First-principles data

[r2SCAN on r2SCAN+rVV10 geometries] slab model of the monoclinic Hf0.5Zr0.5O2 (111) surface (P21/c, free-standing, 6 cation layers), Hf and Zr in alternate planes, bare, doped with 1 La for Hf and 1 interstitial H per 49 Å² cell, dopants in the second cation layer (remark: the same calculation in r2SCAN+rVV10 missed its lab check): E_seg(La) relative to mid-slab sites (negative if the segregated site is preferred) = -1.035 eV per La